DFT results

With r²SCAN, we obtain for the (100) CaBa surface [P4/nmm, No. 129] (11.7 Å film) a surface formation energy of 0.42 J/m2.
With r²SCAN, we obtain for the neutral Vac_Te defect (site 1 of 3) in Cd₈Se₅Te₃ [P3m1, No. 156] (48-atom cell, from the pure elements) an E_form of 2.58 eV.
Calculations on the (100) Cu₂NiMn surface [I-4m2, No. 119] (7.2 Å film) with HSE yield a workfunction of 4.08 eV.
With GGA-PBEsol, we obtain for the Ga_Fe defect in Fe₂CaBa₃O₉ [P-3m1, No. 164] (1 in 6) a total magnetic moment per cell of 1 μB and a maximum site-projected spin moment of 2.147 μB.
Calculations on SrPt2CuSi2 [P-3m1] with HSEsol yield an electronic density of states near the Fermi level (within about 0.2 eV) of 0.274 states/eV per atom.
Calculations on In₂PAs [Pca2₁, No. 29] with GGA-PBEsol yield a volume of 24.2 Å³ per atom.
With GGA-PBEsol, we obtain for the Zn_Ga defect in GaPdLa [P31m, No. 157] (1 in 9) an electronic density of states near the Fermi level (within about 0.4 eV) of 0.624 states/eV per atom.
With r²SCAN, we obtain for In₄AsPSb₂ [I-4, No. 82] a density of 5.434 g cm⁻³, a mean NN distance of 2.652 Å, an a-axis length of 6.286 Å, a c-axis lattice parameter of 12.51 Å, a P–neighbour distance averaged over the 4 closest atoms of 2.582 Å and an As–neighbour distance averaged over the 4 closest atoms of 2.656 Å.
Calculations on Gd₄Ca₃O₉ [R3, No. 146] with HSE yield a theoretical largest energy gap near the Fermi level of 4.978 eV, a theoretical electronic gap between occupied and empty levels of 4.978 eV and a maximum site-projected spin moment of 6.923 μB.
With HSE, we obtain for the (101) Cu₂PSe₄ surface [I-42m, No. 121] (4.8 Å film) an electronic density of states near the Fermi level (within about 0.2 eV) of 0.483 states/eV per atom.
Calculations on the neutral Hᵢ defect in InZnY₂ [Fm-3m, No. 225] (32-atom cell) with HSE12s yield an electronic density of states near the Fermi level (within about 0.4 eV) of 0.510 states/eV per atom.
With r²SCAN, we obtain for Y substituting for Ca in Sr2CaAu [Cmcm] (1 in 6) an a-axis length of 4.199 Å, a unit cell dimension b of 13.91 Å, a c-axis lattice parameter of 10.52 Å, a doped-site bond distance d_avg, averaged over the 2 nearest neighbours of 2.867 Å and a volume change per atom of -0.712 %.
With r²SCAN+D3(BJ), we obtain for BiNiHf [Pmma, No. 51] a theoretical bandgap of 0.00 eV.
With r²SCAN, we obtain for NiVBaAs₂ [I-4m2, No. 119] an E_form of -0.89 eV/atom.
Calculations on a neutral Pt vacancy (site 2 of 4) in Ca2ScPt7P3 [I-4m2] (26-atom cell, from the pure elements) with HSE (remark: doubtful: it includes the strain energy of another functional's geometry) yield an E_form of 2.04 eV.
Calculations on a free-standing 2D crystal of NbZr₃Te₈ [R-3m, No. 166] (1 layer) with r²SCAN (remark: doubtful) yield an electronic density of states near the Fermi level (within about 0.2 eV) of 0.237 states/eV per atom.